Computed values

crystal & system & theory & remark & initial-state O 1s core-level binding energy shift relative to the O average in the defect-free film [eV] & initial-state contribution to the O 1s binding energy shift, referenced to the same atom with no defect present [eV] \\
\hline
amorphous InGaZnO4 quenched at 3 K/ps & O atom (bonded to 2 Ga and 1 Zn; 2.49 Å from the defect) at an O vacancy holding two H (charge +2; as one H on metal and a hydroxyl; the missing O was bonded to 3 Ga; nearest metals Ga at 1.6 Å, Ga at 2.1 Å, Ga at 2.7 Å, Ga at 2.9 Å and In at 3.4 Å) & r²SCAN & not checked against measurements; a learned potential made the glass; includes a lasting rearrangement of the glass; without the cell's charged background, about 0.2 eV higher per unit of positive charge; with the core hole its sign may differ & 0.02 & -0.21 \\